Calculated properties

When Co$_2$KGe$_2$ in I4/mmm is calculated with r2SCAN, the maximum atomic magnetic moment μ$_{max}$ is 0.73 μB, the μ_0M_s is 0.00 T, the absolute spin polarisation at the Fermi level is 0.00 % and the energy of the lowest non-ferromagnetic order relative to the ferromagnetic state is -5 meV per magnetic atom.
When Ni5Pd4 in Immm is calculated with r2SCAN, the maximum atomic magnetic moment μ$_{max}$ is 1.06 μB, the μ_0M_s is 0.57 T, the absolute spin polarisation at the Fermi level is 70 % and the energy of the lowest non-ferromagnetic order relative to the ferromagnetic state is 25 meV per magnetic atom.
We ran r2SCAN on Ru$_4$HgAg$_3$O$_{12}$ in C2/m and found that its maximum atomic magnetic moment μ$_{max}$ is 1.25 μB, its μ_0M_s is 0.00 T, its absolute spin polarisation at the Fermi level is 0.00 % and its energy of the lowest non-ferromagnetic order relative to the ferromagnetic state is -77 meV per magnetic atom.
When NbSbS$_2$ in R$\bar{3}$m is calculated with r2SCAN+rVV10 (remark: the magnetic order is undecided), the maximum atomic magnetic moment μ$_{max}$ is 0.36 μB, the μ_0M_s is 0.09 T, the absolute spin polarisation at the Fermi level is 52 % and the energy of the lowest non-ferromagnetic order relative to the ferromagnetic state is 1 meV per magnetic atom.
We ran r2SCAN on Mg11Zn4TiS16 in P1 (remark: the magnetic order is undecided) and found that its maximum atomic magnetic moment μ$_{max}$ is 1.43 μB, its μ_0M_s is 0.03 T and its energy of the lowest non-ferromagnetic order relative to the ferromagnetic state is 0.0 meV per magnetic atom.
When Pt$_5$Fe$_3$Mn in Cm is calculated with r2SCAN, the maximum atomic magnetic moment μ$_{max}$ is 3.88 μB, the μ_0M_s is 1.35 T, the absolute spin polarisation at the Fermi level is 28 % and the energy of the lowest non-ferromagnetic order relative to the ferromagnetic state is 6 meV per magnetic atom.
We ran r2SCAN+rVV10 on Ni7PtGa16S32 in Cm and found that its maximum atomic magnetic moment μ$_{max}$ is 1.41 μB and its μ_0M_s is 0.00 T.
We ran r2SCAN on Al$_{12}$Co$_{10}$CaLi$_7$ in Amm2 (remark: the magnetic order is undecided) and found that its maximum atomic magnetic moment μ$_{max}$ is 0.82 μB, its μ_0M_s is 0.00 T and its absolute spin polarisation at the Fermi level is 0.00 %.